Calculated properties

compound, symmetry, theory, remark, net magnetization [μB/atom], observed
V₃TlO₈, P2/c, r2SCAN+rVV10, -, 0.00, -
BeCu₂Mg₃, Fd3̄m, r²SCAN, -, 0.00, -
CeTh6HfO16, F-43m, r²SCAN, -, 0.00, -
MgAc₂O₄, I4/mmm, HSE06, -, 0.00, -
BiAl₁₅Sb₈As₈, C2, HSEsol, -, 0.00, -
Zr₂ScRbO₂N₂, P6₃mc, r²SCAN, -, 0.00, -
NbGaAlGe, I-4m2, r²SCAN, -, 0.00, -
OsPrSi, P4/nmm, r²SCAN, 4f moments left out, 0.00, -
Zn2Sc3In5Sn2O18, P-1, r²SCAN, -, 0.00, -
ordered Mg₀.₅Hg₀.₅SiO₃, C2/c, r²SCAN, -, 0.00, -
Ti₂CdO₅, Cmcm, r²SCAN, -, 0.00, -
Ba4PdSe3, P-6m2, r2SCAN+rVV10, -, 0.00, -
BiAlS3, Pm, r2SCAN+rVV10, -, 0.00, -
TeSe, P3₁21, r2SCAN+rVV10, -, 0.00, -
Cs2WSiN4, F-43m, r²SCAN, -, 0.00, -
ordered Zr₀.₅Ti₀.₅Ni₃, P6₃/mmc, r²SCAN, -, 0.00, -
PbNa₂S₂, P3̄, r²SCAN, -, 0.00, -
MgSr₂Cl₆, P3̄, r2SCAN+rVV10, -, 0.00, -
CeMnSi, P4/nmm, r²SCAN, -, 0.00, -
Pt₂RhNi, P4/mmm, r²SCAN, -, 0.69, -
Au₂CdO₄, I4₁/a, r²SCAN, -, 0.00, -
Na4W5S20, P1, r2SCAN+rVV10, -, 0.00, -
K₂SeS₄, P2₁2₁2₁, HSE06+D3, -, 0.00, -
In₇TlTe₈Se₄, P1, r²SCAN, -, 0.00, -
Ag₂Ge₂O₇, C2/c, r²SCAN, -, 0.00, -
Ga₂MgLuSrSe₆F, P312, r2SCAN+rVV10, -, 0.00, -
AlLuO₃ perovskite, -, PBE0, -, 0.00, -
YZrCu2, Amm2, GGA-PBEsol, -, 0.00, -
Al₂PbSr₂O₃, R32, r2SCANh, -, 0.00, -
Bi₃AsO₆, C2/c, r²SCAN, -, 0.00, -
Co₃Hf, Cmcm, r²SCAN, -, 0.82, "Co3Hf (C15, Fd-3m): saturation moment per atom 0.09 μB"
Cd₇I₁₂, P2/m, r2SCAN+rVV10, -, 0.00, -